AgBi2F12 (P-1), (001) surface
functional: r2SCAN+D4
surface energy: 0.13 J/m^2

triclinic Dy12Ge5S28 (P1, #1)
functional: HSE06
remark: 4f levels left out
calculated SOC-corrected band gap: 1.89 eV

orthorhombic Sc3Bi2S (Immm, #71), (103) facet
functional: PBEsol
workfunction: 3.88 eV

Hf2CuGe2 (C2/m)
functional: r2SCAN
bulk modulus B: 149 GPa